Computed values

A barium dopant on a calcium site in orthorhombic Ca₂AgGa₆Sn in C222 (1 in 6) was studied in DFT-r2SCAN, where its density of states within about 0.4 eV of the Fermi energy equals 0.230 states/eV per atom.
Within SCAN+rVV10, a freestanding sheet of rhombohedral V₃CrSe₈ in R3̄m (1 layer) is found to have a density of states within about 0.2 eV of the Fermi energy of 0.496 states/eV per atom, a spin polarization ratio near the Fermi energy of 81.28 % and a largest local spin magnetic moment μ_spin of 2.909 Bohr magnetons.
Within r2SCANh, tetragonal Rb₅AuO₂Te in P4/mmm is found to have a cell volume per atom of 33.7 Å^3/atom.
Within mTASK, a neutral magnesium vacancy (next to 10 Mg and 2 Nb) in hexagonal Mg₁₄NbCu in P6̄m2 (48-atom cell) is found to have a density of states within about 0.4 eV of the Fermi energy of 0.386 states/eV per atom.
Within DFT-PBEsol, a neutral germanium vacancy in tetragonal EuAu₂Ge₂ in I4/mmm (25-atom cell, from the pure elements) is found to have a formation energy of 1.11 eV.
Within PET-OMAD-S (machine-learned potential), tetragonal GeSc₂Te₄(100) surface in I4̄m2 (5.8 Å film) is found to have an E_surf of 0.24 J/m².
LaScCu4 in P6/mmm was studied in PET-OMAD-S (machine-learned potential) (remark: doubtful: it relaxed to a cell whose proportions differ from the given one's by over 8%; without LO-TO splitting), where its highest Γ-point phonon frequency equals 200 cm⁻¹.
Within DFT-HSE06, monoclinic CaMgAuAl(001) surface in C2/m (22.7 Å film) (remark: doubtful) is found to have a density of states within about 0.2 eV of the Fermi energy of 0.357 states/eV per atom.
Within DFT-r2SCAN, the neutral carbon interstitial in tetragonal HfZr₁₂Zn₃ in P4/mmm (32-atom cell) is found to have a largest host-atom relaxation distance of 0.113 angstrom.
Within PET-OMat-S (machine-learned potential), a neutral hafnium antisite on the titanium site (site 1 of 3) in orthorhombic Ti₃Hf₂C₂N₃ in Imm2 (50-atom cell, from the pure elements) is found to have a formation energy of -0.29 eV.
orthorhombic ordered Sc₀.₅In₀.₅N in Pmc2₁ was studied in GAM, where its CBM effective mass equals 0.37 m₀.
tetragonal MgAg₂AsS₄ in I4̄ was studied in DFT-HSE06, where its density of states within about 0.4 eV of the Fermi energy equals 0.292 states/eV per atom.
Within DFT-PBEsol, tetragonal EuFe₂Si₂(101) surface in I4/mmm (10.9 Å film) is found to have a vacuum work function of 4.66 eV.
Within r2SCAN+D3(BJ), a neutral W vacancy (next to 6 Se) in Ta2W2SSe7 in P3m1 (48-atom cell, from the pure elements) is found to have a formation energy of 4.95 eV.
The (10-10) surface of Ni6Zn2Ge in P-62m (17.6 Å film) was studied in DFT-r2SCAN, where its density of states within about 0.2 eV of the Fermi energy equals 0.766 states/eV per atom.
Within DFT-HSE06, a strontium dopant on a sodium site in tetragonal NaBaAgSnSe₄ in I4̄ (1 in 4) (remark: doubtful: a missing or small moment may come from starting with too little spin, or none) is found to have a theoretical widest gap in the density of states around E_F of 1.486 eV and a theoretical HOMO-LUMO energy gap ΔE_HL of 0.000 eV.